DFT results

According to ωB97M-V//ωB97X-D3(BJ), gaseous AuI (name: gold monoiodide) has a Au 6s share of the extra electron's orbital in the relaxed anion of 61 %, a I 5p share of the extra electron's orbital in the relaxed anion of 25 %, a share of the extra electron's orbital in the relaxed anion that lies outside the free atoms' occupied shells of 9 % and a root-mean-square radius of the extra electron's orbital in the relaxed anion of 2.4 Å.

At the ωB97M-V//ωB97X-D3(BJ) level, gaseous AuCl (name: gold monochloride) shows a Au 6s share of the extra electron's orbital in the relaxed anion of 66 %, a Cl 3p share of the extra electron's orbital in the relaxed anion of 17 %, a Au 5d share of the extra electron's orbital in the relaxed anion of 4 %, a share of the extra electron's orbital in the relaxed anion that lies outside the free atoms' occupied shells of 10 % and a root-mean-square radius of the extra electron's orbital in the relaxed anion of 2.1 Å.